Computed values

LuCmO₃ (R-3, rhombohedral) / DFT-HSE06 / calculated band gap 4.73 eV
FeAg₂GeSe₄ (Pmn2₁, orthorhombic) / DFT-r2SCAN / volume 24.8 Å³/atom
RbIO₃ (R3m, rhombohedral) / the RPA on formation and cohesion (on PBEsol's orbitals) / formation energy by the RPA -1.00 eV per atom / cohesive energy by the RPA 2.80 eV per atom
YKS₂ (P6₃mc, hexagonal) / DFT-HSE06 / calculated least direct gap 4.20 eV / density 3.06 g/cm³
In₂CdBa₃O₅S₂ (I-4m2, tetragonal) / DFT-r2SCAN / energy of formation -2.12 eV/atom
ScCrC2 (Pmmn) / DFT-PBE / volume 10.3 Å³/atom
MgLu₂O₄ (Pbam, orthorhombic) / DFT-HSE06 / energy of formation -3.28 eV/atom
hexagonal La₂O₃ / DFT-PBEsol / net moment 0.00 μB/atom
NaNi3O6 (C2/m) / r2SCAN+rVV10 / energy of formation -1.21 eV/atom
Be₂Ta (P6/mmm, hexagonal) / DFT-r2SCAN / net moment 0.00 μB/atom
NiThBN (P4/nmm, tetragonal) / DFT-r2SCAN / largest atomic moment 0.35 μB / magnetisation 0.00 T / size of the spin polarisation at Fermi level 0.0 % / lead of parallel spins over the best other order -5 meV per magnetic atom
hexagonal GaNiMn (P6₃/mmc, hexagonal) / DFT-PBE / largest atomic moment 3.02 μB / magnetisation 0.99 T / size of the spin polarisation at Fermi level 37 % / lead of parallel spins over the best other order 14 meV per magnetic atom
TaAgLu₂O₆ (R3, rhombohedral) / r2SCANh / energy of formation -3.06 eV/atom
Tl2WCl6 (I4/mmm) / r2SCAN+rVV10 / net moment 0.00 μB/atom
NiGa3 (Cmcm) / DFT-r2SCAN / energy of formation -0.19 eV/atom
AlZn₂LiTe₄ (I-42m, tetragonal) / DFT-r2SCAN / energy of formation -0.70 eV/atom